First-principles data

1T-vanadium disulfide, Pb$_{\mathrm{V}}$, 1-in-9 replacement
functional: PBEsol+DMFT
largest persistent d-electron local moment in the paramagnet: 0.657 μ_B
maximum equal-time d-shell moment: 1.932 μ_B

CoBa$_{2}$Si$_{2}$O$_{7}$ [C2/c]
functional: PBEsol+DMFT
largest persistent d-electron local moment in the paramagnet: 2.875 μ_B
maximum equal-time d-shell moment: 2.897 μ_B

Ni$_{2}$La$_{2}$O$_{5}$ [C2/c], Se$_{\mathrm{O}}$ (4-fold site), 1-in-20 replacement
functional: PBEsol+DMFT
largest persistent d-electron local moment in the paramagnet: 1.796 μ_B
maximum equal-time d-shell moment: 1.868 μ_B

Co2Pt3Mn4 [C2/m]
functional: PBEsol+DMFT
largest persistent d-electron local moment in the paramagnet: 3.460 μ_B
maximum equal-time d-shell moment: 3.648 μ_B